Compound; System; Method; Remark; Result
amorphous gallium-zinc oxide (2:1 Ga:Zn); O atom (neighbours Ga at 1.83 Å (which has 5 O), Ga at 1.85 Å (4 O), Zn at 1.99 Å (4 O)), defect-free, quenched sample 4, 1 eV broadening, energy scale calibrated to ZnO's measured peak; r²SCAN with a full core hole; "not checked against measurements; a learned potential made the glass"; "O K-edge XAS peak cross-section (1st of 3 peaks) 0.97 Mb; O K-edge XAS peak cross-section (peak 2 of 3) 1.17 Mb; O K-edge NEXAFS cross section at the 3rd of 3 maxima 0.43 Mb"
amorphous In-Zn oxide (In:Zn = 1:1); "O atom (neighbours Zn at 1.87 Å (which has 3 O), Zn at 1.94 Å (4 O), Zn at 2.03 Å (4 O), Zn at 2.14 Å (4 O); 2.28 Å from the defect) at an O vacancy (charge +2; the missing O was bonded to 1 In and 2 Zn; nearest metals Zn at 2.1 Å, Zn at 2.1 Å, In at 2.5 Å, In at 3.4 Å and Zn at 3.5 Å), 1 eV broadening, energy scale calibrated to ZnO's measured peak"; LAK with a full core hole on r²SCAN geometries; "not checked against measurements; a learned potential made the glass"; "O K-edge XAS peak cross-section (1st of 4 peaks) 0.77 Mb; O K-edge XAS peak cross-section (peak 2 of 4) 1.10 Mb; O K-edge NEXAFS cross section at the 3rd of 4 maxima 0.48 Mb; cross section at the 4th of 4 maxima in the O K-edge XANES 0.42 Mb"
amorphous mixed oxide of indium, gallium and zinc in the atomic proportions 10:1:1; "O atom (neighbours In at 2.11 Å (which has 5 O), In at 2.20 Å (5 O), In at 2.21 Å (5 O), In at 2.30 Å (4 O); 2.7 Å from the defect) at an O vacancy (charge 0; the missing O was bonded to 4 In; nearest metals In at 1.5 Å, In at 1.9 Å, In at 2.4 Å, In at 2.6 Å and In at 3.7 Å), 1 eV broadening, energy scale calibrated to ZnO's measured peak"; r²SCAN with half a core hole; "not checked against measurements; a learned potential made the glass; includes a lasting rearrangement of the glass"; "O K-edge XAS peak cross-section (1st of 4 peaks) 1.06 Mb; O K-edge XAS peak cross-section (peak 2 of 4) 0.91 Mb; O K-edge NEXAFS cross section at the 3rd of 4 maxima 0.74 Mb; cross section at the 4th of 4 maxima in the O K-edge XANES 0.40 Mb"
amorphous mixed oxide of indium, gallium and zinc in the atomic proportions 1:4:1; O atom (neighbours Ga at 1.84 Å (which has 4 O), Ga at 1.87 Å (4 O), Zn at 2.00 Å (4 O), In at 2.34 Å (5 O)), defect-free, quenched sample 5, 1 eV broadening, energy scale calibrated to ZnO's measured peak; LAK with a full core hole on r²SCAN geometries; "not checked against measurements; a learned potential made the glass"; "O K-edge XAS peak cross-section (1st of 3 peaks) 1.03 Mb; O K-edge XAS peak cross-section (peak 2 of 3) 1.01 Mb; O K-edge NEXAFS cross section at the 3rd of 3 maxima 0.83 Mb"
amorphous In-Ga-Zn oxide (In:Ga:Zn = 2:2:1); O atom (neighbours Ga at 1.80 Å (which has 4 O), Ga at 1.88 Å (4 O), In at 2.14 Å (5 O)), defect-free, quenched sample 6, 1 eV broadening, energy scale calibrated to ZnO's measured peak; r²SCAN with a full core hole; "not checked against measurements; a learned potential made the glass"; "O K-edge XAS peak cross-section (1st of 4 peaks) 1.01 Mb; O K-edge XAS peak cross-section (peak 2 of 4) 1.22 Mb; O K-edge NEXAFS cross section at the 3rd of 4 maxima 0.38 Mb; cross section at the 4th of 4 maxima in the O K-edge XANES 0.37 Mb"
amorphous mixed oxide of indium, gallium and zinc in the atomic proportions 3:2:1; O atom (neighbours Ga at 1.90 Å (which has 4 O), Ga at 1.93 Å (4 O), Ga at 2.21 Å (5 O), In at 2.22 Å (6 O)), defect-free, quenched sample 4, 1 eV broadening, energy scale calibrated to ZnO's measured peak; LAK with a full core hole on r²SCAN geometries; "not checked against measurements; a learned potential made the glass"; "O K-edge XAS peak cross-section (1st of 2 peaks) 1.23 Mb; O K-edge XAS peak cross-section (peak 2 of 2) 0.63 Mb"
amorphous indium-zinc oxide (1:5 In:Zn); O atom (neighbours Zn at 1.99 Å (which has 4 O), Zn at 2.02 Å (4 O), Zn at 2.05 Å (4 O), Zn at 2.20 Å (4 O)), defect-free, quenched sample 5, 1 eV broadening, energy scale calibrated to ZnO's measured peak; LAK with a full core hole on r²SCAN geometries; "not checked against measurements; a learned potential made the glass"; "O K-edge XAS peak cross-section (1st of 3 peaks) 1.03 Mb; O K-edge XAS peak cross-section (peak 2 of 3) 1.05 Mb; O K-edge NEXAFS cross section at the 3rd of 3 maxima 0.45 Mb"
amorphous mixed oxide of indium, gallium and zinc in the atomic proportions 3:1:1; "O atom (neighbours Zn at 1.91 Å (which has 4 O), Zn at 1.97 Å (3 O), In at 2.04 Å (4 O); 2.39 Å from the defect) at an O vacancy (charge 0; the missing O was bonded to 2 In and 2 Zn; nearest metals Zn at 1.6 Å, Zn at 1.8 Å, In at 1.8 Å, In at 2.5 Å and Zn at 3.7 Å), 1 eV broadening, energy scale calibrated to ZnO's measured peak"; r²SCAN with a full core hole; "not checked against measurements; a learned potential made the glass"; "O K-edge XAS peak cross-section (1st of 2 peaks) 0.56 Mb; O K-edge XAS peak cross-section (peak 2 of 2) 0.90 Mb"